* Cd2Zn4S3Se3 (Pm), selenium-site chlorine (site 2 of 3), 1 in every 6 substituted: DFT (PBEsol) energy of substitution 0.80 eV
* PtAg3 (P-6m2), platinum-site palladium, 1 in every 9 substituted: r2SCAN+rVV10 (remark: doubtful: it includes the strain energy of another functional's geometry) energy of substitution 0.01 eV
* Na5BrI4 (I4/mmm), Se substituting for I (site 2 of 2), 1 in 12: DFT-LDA (remark: doubtful: it includes the strain energy of another functional's geometry) energy of substitution 2.92 eV
* Hf2InN (R-3m), nitrogen-site arsenic, 1 in every 7 substituted: hybrid DFT (HSE06) energy of substitution 3.29 eV
* B8 aluminum arsenide, aluminum-site germanium, 1 in every 24 substituted: PET-MAD-S 1.6 (machine-learned potential) energy of substitution 1.35 eV
* ZrTiSnS6, sulfur-site bromine (site 1 of 2) in a sheet, 1 in every 24 substituted: r2SCAN+rVV10 energy of substitution -0.63 eV
* GeS2 (germanium(IV) sulfide) (P42/nmc), sulfur-site selenium, 1 in every 16 substituted: DFT-LDA energy of substitution 0.42 eV
* WTiSiC3 (P3m1), carbon-site germanium (next to 1 Ti and 3 W), 1 in every 12 substituted: hybrid DFT (HSE06) energy of substitution 1.53 eV
* Ga2SeS (Pmn21), Bi substituting for Se (site 1 of 2), 1 in 8: MACE-MPA-0+D3(BJ) (machine-learned potential) energy of substitution 1.95 eV
* Mg2ScNbO6 (R3), oxygen-site phosphorus (site 1 of 2), 1 in every 24 substituted: DFT (PBEsol) energy of substitution 7.82 eV
* RbBeCl3 (C2/m), rubidium-site barium, 1 in every 6 substituted: DFT (r2SCAN) energy of substitution 1.36 eV
* Hg4SSe3 (Pmn21), As substituting for Se (site 1 of 2), 1 in 12: vdW-DF2 (remark: doubtful: it includes the strain energy of another functional's geometry) energy of substitution 1.32 eV
* Ti2WMoC3 (P1), molybdenum-site tantalum, 1 in every 4 substituted: MS0 (remark: doubtful: it includes the strain energy of another functional's geometry) energy of substitution -0.73 eV
* SnPt3S4Se4 (P-3m1), Cl substituting for S (site 1 of 2), 1 in 16: r2SCAN+D3(BJ) energy of substitution 0.69 eV
* Sr2Zn5Ge3 (Cmm2), zinc-site aluminum (next to 1 Ge and 4 Zn), 1 in every 15 substituted: PET-MAD-S 1.6 (machine-learned potential) energy of substitution 0.09 eV
* BaAu2SnS4 (I222), sulfur-site oxygen, 1 in every 16 substituted: hybrid DFT (HSE06) (remark: doubtful: it includes the strain energy of another functional's geometry) energy of substitution -0.58 eV
* K2B2S7 (P-1), potassium-site strontium, 1 in every 8 substituted: DFT (PBEsol) energy of substitution -0.51 eV
* LiSb3O8 (P21/c), lithium-site palladium, 1 in every 4 substituted: r2SCAN+D3(BJ)-ATM energy of substitution 5.20 eV
* Ba2CuO3 (Immm), copper-site bismuth, 1 in every 5 substituted: PET-OMAD-S (machine-learned potential) energy of substitution 0.14 eV
* t-lanthanum vanadate, lanthanum-site erbium, 1 in every 6 substituted: DFT (PBEsol) energy of substitution 1.26 eV
* Hf7C3 (R-3m), hafnium-site scandium (site 2 of 4), 1 in every 28 substituted: PET-MAD-S 1.6 (machine-learned potential) energy of substitution 0.71 eV
* Sn2Ge2SeTe3 (R3m), germanium-site bismuth (next to 3 Se and 3 Te), 1 in every 8 substituted: mBEEF (remark: doubtful: it includes the strain energy of another functional's geometry) energy of substitution 0.29 eV
* AgC2N3 (silver dicyanamide) (Pnma), silver-site magnesium, 1 in every 8 substituted: DFT-LDA (remark: doubtful: it includes the strain energy of another functional's geometry) energy of substitution -1.89 eV
* InGa6As7 (R3), arsenic-site antimony (site 2 of 3), 1 in every 14 substituted: DFT-LDA (remark: doubtful: it includes the strain energy of another functional's geometry) energy of substitution 0.53 eV